## CaLaIrGa (Amm2)
r²SCAN+SOC results
density of states within about 0.2 eV of the Fermi level: 0.688 states/eV per atom
mean Fermi velocity: 3.266 10⁵ m/s

## Zr2S (P6_3/mmc), under uniaxial strain of +0.75% in the [0001] direction
HSE results
density of states within about 0.2 eV of the Fermi level: 0.326 states/eV per atom
energy relative to the unstrained cell: 0.808 meV/atom
uniaxial stress, positive in tension: 1.750 GPa

## CuAl7 (Cmmm)
LDA results
density of states within about 0.2 eV of the Fermi level: 0.343 states/eV per atom

## ZrMoSe3Te (P3m1), (0001) in-plane biaxial strain of -0.5%
HSE results
density of states within about 0.2 eV of the Fermi level: 0.274 states/eV per atom

## HfV2Al4 (I4/mmm)
r²SCAN results
density of states within about 0.2 eV of the Fermi level: 0.449 states/eV per atom

## W2NbC2Si (Cm)
GGA-PBEsol results
density of states within about 0.2 eV of the Fermi level: 0.529 states/eV per atom
shear modulus (Hill average): 101.7 GPa
Young's modulus (Hill average): 268.6 GPa
Drude plasma energy (mean over directions): 3.313 eV
resistivity times mean free path, ρλ (mean over directions): 14.07 10⁻¹⁶ Ω m²
Poisson's ratio (Hill average): 0.321

## Cu2PS4 (I-42m)
r²SCAN results
density of states within about 0.2 eV of the Fermi level: 0.940 states/eV per atom

## Pd2GaAl2 (P-3m1)
r²SCAN results
density of states within about 0.2 eV of the Fermi level: 0.218 states/eV per atom
Drude plasma energy (mean over directions): 5.927 eV
Drude plasma energy (in the basal plane): 6.478 eV
Drude plasma energy (along c): 4.635 eV
resistivity times mean free path, ρλ (mean over directions): 14.60 10⁻¹⁶ Ω m²
resistivity times mean free path, ρλ (in the basal plane): 12.37 10⁻¹⁶ Ω m²

## W8Hg (I4/mmm)
r²SCAN results
density of states within about 0.2 eV of the Fermi level: 0.691 states/eV per atom

## CaPdTe (P-6m2)
rev-vdW-DF2 results
density of states within about 0.2 eV of the Fermi level: 0.216 states/eV per atom
mean Fermi velocity: 4.260 10⁵ m/s
shear modulus (Hill average): 13.84 GPa
Young's modulus (Hill average): 38.58 GPa
elastic constant C11: 112.5 GPa
elastic constant C12: 100.3 GPa

## Al2TaC3 (P-3m1)
HSE results
density of states within about 0.2 eV of the Fermi level: 0.204 states/eV per atom
shear modulus (Hill average): 117.6 GPa
Young's modulus (Hill average): 302.5 GPa
elastic constant C11: 447.2 GPa
elastic constant C12: 149.2 GPa
elastic constant C13: 121.4 GPa

## Ba2AgAuP2 (P-6m2), same cell size and shape as Ba2AgAuAs2
HSE results
density of states within about 0.2 eV of the Fermi level: 0.017 states/eV per atom